According to BEEF-vdW on rev-vdW-DF2 geometries, an ordered monolayer of the phosphonic acid C6H7O3P (R-PO(OH)2 → RPO3* + H2, R = phenyl) on adsorbate-free Cu(111) surface (surface density 4.55 molecules per nm², 2 in each cell) (remark: not checked against measurements) has a grafting energy per molecule from the vapour onto the ungrafted surface (favourable when negative) of -0.57 eV and a bare-surface work function Φ0 of 4.99 eV.